PBE gives HoV₄Si₈ in I4/mmm, tetragonal a formation enthalpy of -0.34 eV per atom.
CHGNet 0.3.0 (machine-learned potential) predicts that NaMnSb in P4/nmm (-2% uniaxial strain along [110]) has an energy difference ΔE with respect to the unstrained lattice of 1.073 meV per atom and a tension-positive uniaxial stress of -0.684 GPa.
SevenNet-l3i5 (machine-learned potential) gives Cd₅S₂SeTe₂ in I4̄m2, tetragonal (+1.2% strain applied along the [001] axis) a cell volume per atom of 30.8 Å3/atom.
SevenNet-l3i5 (machine-learned potential) predicts that PbSnO2Te in I4mm has a Voigt–Reuss–Hill shear modulus of 16.11 GPa, a Young's modulus E in the Hill approximation of 43.02 GPa, a C11 of 94.86 GPa, a C12 of 79.21 GPa, a C13 of 17.31 GPa and a C33 of 42.81 GPa.